{"formula": "HgAl2S4", "sg": "#82", "case": "neutral Hg antisite on the S site, 35-atom cell, from the pure elements", "xc": "DFT-LDA", "remark": "doubtful: it includes the strain energy of another functional's geometry", "formation energy [eV]": 3.86}
{"formula": "SrZrO3", "sg": "#15", "case": "(010) face, 10.0 Å film", "xc": "r2SCAN meta-GGA", "electron affinity [eV]": 1.34}
{"formula": "ScNi2Ag", "sg": "#123", "case": "Lu-for-Sc substitution, 25% Lu", "xc": "r2SCAN+rVV10", "remark": "doubtful: differences from other cells or methods may come from unequal k-meshes, smearings or other settings", "density of states within about 0.4 eV of the Fermi level [states/eV per atom]": 0.387}
{"formula": "ordered Hg0.125Zn0.875Se", "sg": "#6", "case": "neutral Se vacancy defect (site 5 of 8), 32-atom cell", "xc": "HSE06 hybrid DFT", "calculated widest gap near the Fermi level [eV]": 1.641, "calculated gap between filled and empty levels [eV]": 1.641}
{"formula": "GaAl5P2As4", "sg": "#156", "case": "neutral Ga antisite on the Al site (site 5 of 5), 48-atom cell, from the pure elements", "xc": "r2SCAN meta-GGA", "formation energy [eV]": 0.45}
{"formula": "Mn2SeSO8", "sg": "Amm2", "xc": "r2SCAN meta-GGA", "mean electron effective mass [m_e]": 0.54}
{"formula": "RbAgO2", "sg": "#63", "case": "(100) face, 9.3 Å film", "xc": "r2SCAN+rVV10", "electron affinity [eV]": 2.78}
{"formula": "Y3PSb2", "sg": "#139", "xc": "r2SCAN+rVV10+SOC", "density of states within about 0.2 eV of the Fermi level [states/eV per atom]": 0.098}
{"formula": "SrPb3S4", "sg": "#65", "case": "P-for-S substitution (next to 5 Pb and 1 Sr), 1 in 16", "xc": "r2SCAN+rVV10", "substitution energy [eV]": 2.38}
{"formula": "BaAuGe", "sg": "#187", "case": "(11-20) face, 11.1 Å film", "xc": "r2SCAN meta-GGA", "density of states within about 0.2 eV of the Fermi level [states/eV per atom]": 0.759}
{"formula": "Li2ZnSiSeSTe2", "sg": "#1", "xc": "DFT (PBEsol)", "volume [Å³/atom]": 23.8}
{"formula": "Y3Ru2Au", "sg": "P4/mmm", "case": "(110) surface, 4.8 Å film", "xc": "r2SCAN meta-GGA", "work function [eV]": 2.88}
{"formula": "Cs2CdGeS4", "sg": "#82", "xc": "r2SCAN meta-GGA", "formation energy [eV/atom]": -1.02}
{"formula": "Ba2ZnO3", "sg": "#15", "case": "As-for-O substitution (site 1 of 4), 1 in 12", "xc": "MACE-MPA-0 (machine-learned potential)", "remark": "doubtful: it relaxed to a cell whose proportions differ from the given one's by over 8%", "substitution energy [eV]": 4.15}
{"formula": "NiAg2Cu5", "sg": "#160", "case": "Li-for-Cu substitution (site 2 of 5), 20% Li", "xc": "WC", "density of states within about 0.4 eV of the Fermi level [states/eV per atom]": 0.462, "spin polarisation near the Fermi level [%]": -9.33, "net spin moment of the cell [μB]": 0.131, "largest spin moment on one atom [μB]": 0.148}
{"formula": "In7P6As", "sg": "Cm", "xc": "DFT (PBEsol)", "shear modulus (Hill average) [GPa]": 31.43, "Young's modulus (Hill average) [GPa]": 81.23, "Poisson's ratio (Hill average)": 0.292, "Vickers hardness (empirical estimate) [GPa]": 4.746}